Computed values

PBEsol+SOC predicts that a (110)-oriented surface of BaAg2SiSe2Te2 (space group Fmm2) (14.5 Å thick film) (remark: doubtful: it includes the strain energy of another functional's geometry) has a surface energy of 0.24 J/m2.